Q: What does DFT-PBE give for AlCo2W (P4/mmm)?
A: The atomic volume is 12.7 Å³ per atom.

Task: estimate the DFT-PBE result for CuPt-ordered Ga2AsSb (R3m).
Answer: atomic volume 26.9 Å³ per atom